r²SCAN run on Co4Rh3 [I4/mmm] finished: number of 3d electrons per cobalt atom in filled states = 7.7, mean energy of the filled cobalt 3d states measured from the Fermi level = -2.88 eV, number of 4d electrons per rhodium atom in filled states = 8.3, mean energy of the filled rhodium 4d states measured from the Fermi level = -3.00 eV
r²SCAN run on Ag3 Ca4 Si1 [No. 166] finished: Re(ε) at 633 nm = -8.6, ε″(633 nm) = 8.2
r²SCAN run on Ga1 Mg1 O4 Rh1 [No. 91] finished: Ga quadrupolar coupling constant C_Q (absolute value) = 6.93 MHz, highest nuclear quadrupole resonance frequency of gallium = 3.53 MHz, electric field gradient V_zz at Rh = 0.61 ×10²¹ V/m², rhodium electric field gradient (EFG) asymmetry parameter = 0.99
r2SCAN+rVV10 run on Mn1 S1 Te1 [No. 156] finished: product of resistivity and electron mean free path along the least favourable axis = 29.2 ×10⁻¹⁶ Ω m², current spin polarization = 63 %